First-principles data

| Compound | System | Functional | Remark | Result |
|---|---|---|---|---|
| aqueous Ge(GeH₃)(SiH₃)(OH)-SiH₃ + HF reaction (Ge–Si cleavage, SiGe cluster model) | 3 further explicit waters, etchant at 1 mol/L, direct path with no adduct | ωB97M-V/SMD//B3LYP-D4 | this method missed its lab check | Gibbs energy change ΔG for forming the prereaction complex from the separated reactants at 25 °C 17.9 kJ/mol; ΔG(25 °C) for separated reactants → TS (Ge–Si cleavage with Ge–F formation and 2 H transfers) 154.1 kJ/mol; ΔG of the product complex vs. separated reactants (25 °C) -10.8 kJ/mol |
| aq. H₂O₂ oxidation of Ge(GeH₃)₂(OH)-SiH₃ (Ge-Si bond, SiGe cluster model) | 3 further explicit waters, etchant at 1 mol/L, multistep oxidation | ωB97M-V/SMD//B3LYP-D4 | this method missed its lab check | Gibbs energy change ΔG for forming the prereaction complex from the separated reactants at 25 °C 21.1 kJ/mol; first transition-state Gibbs energy referenced to infinitely separated reactants (silicon–oxygen bond formation and 2 hydrogen transfers, 25 °C) 83.1 kJ/mol; G(intermediate) − G(separated reactants) with the bond still intact at 25 °C 50.8 kJ/mol; Gibbs energy of the second transition state relative to the separated reactants (Ge-O forms, Ge-Si breaks, O-O breaks and 2 H transfers, 25 °C) 95.6 kJ/mol; ΔG of the product complex vs. separated reactants (25 °C) -428.7 kJ/mol |
| the aqueous cleavage of the Ga-O bond of [Ga(OH)3-OSi(OH)3]⁻ (a cluster model of a silicate of Ga) by HF | 3 further explicit waters, etchant at 1 mol/L, a path on which the metal first binds the new group | ωB97M-V/SMD//B3LYP-D4 | this method missed its lab check; includes the metal's uptake of water; the metal may hold too few waters; forms with a further bridge, which can be much lower, were left out | Gibbs energy change ΔG for forming the prereaction complex from the separated reactants at 25 °C -7.2 kJ/mol; ΔG of TS1 for Ga-F bond formation at 25 °C with respect to the separate reactants 19.5 kJ/mol; relative free energy ΔG of IM1 at 25 °C (bond still intact, new ligand other than water at the metal centre, separated reactants taken as zero) -24.2 kJ/mol; G(TS2, 2 H transfers) − G(separated reactants) at 25 °C 32.5 kJ/mol; relative Gibbs energy ΔG of INT2 (bond uncleaved, incoming non-water group bound to the metal, 25 °C, separated reactants as zero) 3.8 kJ/mol; ΔG of the product complex vs. separated reactants (25 °C) -8.1 kJ/mol |
| aqueous Si(CH₃)(NH₂)₂-NHSiH₃ + HF reaction (Si–N cleavage, SiCN cluster model) | 3 further explicit waters, etchant at 1 mol/L, associative path | r2SCAN-D4/SMD//B3LYP-D4 | this method missed its lab check | Gibbs energy change ΔG for forming the prereaction complex from the separated reactants at 25 °C -5.6 kJ/mol; ΔG of TS1 for Si-O bond formation at 25 °C with respect to the separate reactants 22.7 kJ/mol; relative free energy ΔG of the adduct IM1 at 25 °C (separated reactants taken as zero) -7.6 kJ/mol; G(TS2, 2 H transfers) − G(separated reactants) at 25 °C 2.0 kJ/mol; Gibbs energy ΔG of the 2nd intermediate (addition complex) relative to the infinitely separated reactants at 25 °C -6.0 kJ/mol; TS3 Gibbs energy vs. free reactants (2 H transfers, 25 °C) -12.4 kJ/mol |
| Si–F bond cleavage in Si(OH)₃-F by NH₃ in aqueous solution | 3 further explicit waters, etchant at 1 mol/L, associative path | PBE0-D3(BJ)/SMD//B3LYP-D4 | this method missed its lab check | Gibbs energy change ΔG for forming the prereaction complex from the separated reactants at 25 °C 8.3 kJ/mol; ΔG of TS1 for Si-N bond formation at 25 °C with respect to the separate reactants 39.9 kJ/mol; ΔG of the adduct intermediate with respect to the separate reactants at 25 °C 17.7 kJ/mol; Gibbs free energy of TS2 (Si–F bond cleavage) relative to the separated reactants at 25 °C 69.4 kJ/mol; ΔG of the product complex vs. separated reactants (25 °C) 55.9 kJ/mol |
| aqueous Si–N cleavage of the Si(NH₂)₃-N(SiH₃)₂ cluster model of SiN_x with water as the reactant and HF as the promoter | 3 further explicit waters, etchant at 1 mol/L, associative path | ωB97M-V/SMD//B3LYP-D4 | this method missed its lab check | Gibbs energy change ΔG for forming the prereaction complex from the separated reactants at 25 °C -0.7 kJ/mol; ΔG of TS1 for Si-O bond formation at 25 °C with respect to the separate reactants 31.7 kJ/mol; relative free energy ΔG of the adduct IM1 at 25 °C (separated reactants taken as zero) -0.5 kJ/mol; G(TS2, 2 H transfers) − G(separated reactants) at 25 °C 15.2 kJ/mol; Gibbs energy ΔG of the 2nd intermediate (addition complex) relative to the infinitely separated reactants at 25 °C 3.1 kJ/mol; TS3 Gibbs energy vs. free reactants (2 H transfers, 25 °C) 14.5 kJ/mol |
| F⁻-induced Ge-Ge bond breaking in GeH₂F-GeH₃ (a germanium cluster model) in water | 3 further explicit waters, etchant at 1 mol/L, direct path with no adduct | ωB97M-V/SMD//B3LYP-D4 | this method missed its lab check | Gibbs energy change ΔG for forming the prereaction complex from the separated reactants at 25 °C 38.4 kJ/mol; Gibbs energy of the first transition state relative to the separated reactants (Ge-F forms, Ge-O forms and Ge-Ge breaks, 25 °C) 122.7 kJ/mol; Gibbs free energy of the intermediate (bond cleaved, new group on the central atom) relative to the separated reactants at 25 °C 115.0 kJ/mol; ΔG of TS2 vs. separated reactants (H transfer, 25 °C) 126.6 kJ/mol; ΔG of the product complex vs. separated reactants (25 °C) 11.5 kJ/mol |
| NH₃-facilitated water attack on cluster-modeled GaP (Ga(OH)₂(H₂O)-PH₂) with Ga-P bond rupture in an aqueous medium | 3 further explicit waters, etchant at 1 mol/L, hydrolysis | ωB97M-V/SMD//B3LYP-D4 | this method missed its lab check; includes the metal's uptake of water; the metal may hold too few waters | Gibbs energy change ΔG for forming the prereaction complex from the separated reactants at 25 °C -22.0 kJ/mol; ΔG(TS1) vs. separated reactants (H transfer, 25 °C) 57.5 kJ/mol; free energy ΔG of the uncleaved intermediate (no group other than water added to the metal) measured from the separate reactants at 25 °C 4.6 kJ/mol; ΔG of the product complex vs. separated reactants (25 °C) -25.4 kJ/mol |
| the aqueous cleavage of the Si-Si bond of SiH2(OH)-Si(OH)3 (a cluster model of silicon) by HF | 3 further explicit waters, etchant at 1 mol/L, associative path | PBE0-D3(BJ)/SMD//B3LYP-D4 | this method missed its lab check | Gibbs energy change ΔG for forming the prereaction complex from the separated reactants at 25 °C 5.9 kJ/mol; first transition-state Gibbs energy referenced to infinitely separated reactants (silicon–fluorine bond formation and 2 hydrogen transfers, 25 °C) 71.9 kJ/mol; relative free energy ΔG of the adduct IM1 at 25 °C (separated reactants taken as zero) 47.9 kJ/mol; relative Gibbs energy of TS2 (Si-Si cleavage, 25 °C, separated reactants = 0) 89.7 kJ/mol; G_rel of intermediate 2 after bond scission and attachment of a new group to the center (25 °C, reference: separated reactants) 73.6 kJ/mol; ΔG of the product complex vs. separated reactants (25 °C) -106.1 kJ/mol |
| the aqueous cleavage of the Si-H bond of Si(AsH2)(SiH3)(OH)-H (a cluster model of silicon with arsenic) by HF | 3 further explicit waters, etchant at 1 mol/L, associative path | r2SCAN-D4/SMD//B3LYP-D4 | this method missed its lab check | Gibbs energy change ΔG for forming the prereaction complex from the separated reactants at 25 °C 14.4 kJ/mol; ΔG‡(TS1) vs. separated reactants (Si–F formation + H transfer, 25 °C) 53.0 kJ/mol; ΔG of the adduct intermediate with respect to the separate reactants at 25 °C 41.9 kJ/mol; free energy of the second transition state (Si–H bond breaking and hydrogen transfer) with respect to the isolated reactants at 25 °C 47.0 kJ/mol; ΔG of the product complex vs. separated reactants (25 °C) -73.0 kJ/mol |
| the aqueous cleavage of the Ge-Ge bond of GeH2(GeH3)-GeH3 (a cluster model of germanium) by HF with acetic acid | 3 further explicit waters, etchant at 1 mol/L, its parts already together, direct path with no adduct | ωB97M-V/C-PCM//B3LYP-D4 | this method missed its lab check | Gibbs energy change ΔG for forming the prereaction complex from the separated reactants at 25 °C 40.0 kJ/mol; ΔG‡ relative to separated reactants (Ge-F forming, Ge-Ge breaking, 2 H transfers, 25 °C) 171.3 kJ/mol; ΔG of the product complex vs. separated reactants (25 °C) 47.8 kJ/mol |
| aqueous-phase Si–N bond scission by F⁻/NH₄⁺ in the SiN_x model cluster SiF₃-N(SiH₃)₂ | 3 further explicit waters, etchant at 1 mol/L, its parts already together, associative path | LC-ωPBE-D3(BJ)/SMD//B3LYP-D4 | this method missed its lab check | Gibbs energy change ΔG for forming the prereaction complex from the separated reactants at 25 °C 35.1 kJ/mol; relative free energy ΔG of the adduct IM1 at 25 °C (separated reactants taken as zero) -30.7 kJ/mol; free energy of the second transition state (formation of the Si–O bond) relative to the isolated reactants at 25 °C -1.0 kJ/mol; Gibbs energy ΔG of the 2nd intermediate (addition complex) relative to the infinitely separated reactants at 25 °C -6.2 kJ/mol; ΔG‡ for H transfer via TS3 measured from the separated reactants at 25 °C 6.4 kJ/mol; ΔG(separated reactants → adduct IM3) at 25 °C -3.7 kJ/mol |
| the aqueous cleavage of the Sn-O bond of Sn(CH3)(OH)2-OSn(OH)2CH3 (a cluster model of a tin-oxo resist) by OH⁻ | 3 further explicit waters, etchant at 1 mol/L, hydrolysis | ωB97M-V/C-PCM//B3LYP-D4 | this method missed its lab check; includes the metal's uptake of water; the metal may hold too few waters; forms with a further bridge, which can be much lower, were left out | Gibbs energy change ΔG for forming the prereaction complex from the separated reactants at 25 °C -77.1 kJ/mol; ΔG of the product complex vs. separated reactants (25 °C) -48.5 kJ/mol |
| the aqueous cleavage of the Ge-H bond of GeH(GeH3)2-H (a cluster model of germanium) by F⁻ | 2 further explicit waters, etchant at 1 mol/L, direct path with no adduct | PBE0-D3(BJ)/SMD//B3LYP-D4 | this method missed its lab check | Gibbs energy change ΔG for forming the prereaction complex from the separated reactants at 25 °C 29.3 kJ/mol; ΔG‡ vs. separated reactants (Ge–F formation, Ge–H cleavage, H transfer, 25 °C) 159.8 kJ/mol; ΔG of the product complex vs. separated reactants (25 °C) 53.8 kJ/mol |
| the aqueous oxidation of the Ge-H bond of Ge(SiH3)2(OH)-H (a cluster model of SiGe) by H2O2 | 3 further explicit waters, etchant at 1 mol/L, one-step oxidation | LC-ωPBE-D3(BJ)/SMD//B3LYP-D4 | this method missed its lab check | Gibbs energy change ΔG for forming the prereaction complex from the separated reactants at 25 °C 21.0 kJ/mol; ΔG‡ vs separated reactants (Ge–O and H–O formation, Ge–H and O–O cleavage, transfer of 3 H, 25 °C) 178.2 kJ/mol; ΔG of the product complex vs. separated reactants (25 °C) -363.2 kJ/mol |
| HF-facilitated water attack on cluster-modeled SiO₂ (Si(OH)₃-OSi(OH)₃) with Si-O bond rupture in an aqueous medium | 3 further explicit waters, etchant at 1 mol/L, associative path | ωB97M-V/SMD//B3LYP-D4 | this method missed its lab check | Gibbs energy change ΔG for forming the prereaction complex from the separated reactants at 25 °C 14.3 kJ/mol; first transition-state Gibbs energy referenced to infinitely separated reactants (silicon–oxygen bond formation and 2 hydrogen transfers, 25 °C) 90.3 kJ/mol; ΔG of the adduct intermediate with respect to the separate reactants at 25 °C 74.5 kJ/mol; ΔG‡ of TS2 (Si–O scission with 2 H transfers, 25 °C) measured from the separated reactants 88.6 kJ/mol; ΔG of the product complex vs. separated reactants (25 °C) 30.4 kJ/mol |